When a sheet of GaSF in Pnnm (3 layers) is calculated with r2SCAN+D3(BJ), the IP is 8.7 eV.
We ran DFT-PBEsol on the (100) facet of AgVF₆ in C2/m (7.8 Å thick layer) and found that its IP is 7.6 eV.
We ran DFT-PBEsol on the (112̄0) facet of MgZn₃S₃Se in P3m1 (3.9 Å thick layer) and found that its IP is 6.3 eV.
When the (010) facet of MgHgS₂ in Cm (10.3 Å thick layer) is calculated with DFT-HSE06, the IP is 6.6 eV.
We ran WC on the (100) facet of SrMgZn₂F₈ in Cmmm (10.1 Å thick layer) and found that its IP is 8.1 eV.
We ran DFT-r2SCAN on the (010) surface of CsRbPb2Bi2 in Imm2 (14.0 Å film) and found that its IP is 3.6 eV.
When the (010) facet of Ca₂PF in Pmmn (4.2 Å thick layer) is calculated with DFT-HSE06, the IP is 2.7 eV.
We ran DFT-PBEsol on the (112̄0) facet of CaMgCu₂P₂ in P3̄m1 (7.9 Å thick layer) and found that its IP is 3.5 eV.
When the (110) facet of BeZnTe₂ in I4̄2d (8.3 Å thick layer) is calculated with DFT-r2SCAN, the IP is 5.5 eV.
When the (112̄0) facet of Li₂BaSrBi₂ in P3̄m1 (9.9 Å thick layer) is calculated with DFT-PBEsol, the IP is 3.3 eV.
When the (001) surface of Sn2GeSi in P21/m (14.0 Å film, hydrogen-capped) is calculated with DFT-PBEsol, the IP is 4.5 eV.
When the (001) facet of TlPO₃ in P2₁/c (12.1 Å thick layer) is calculated with N12, the IP is 6.4 eV.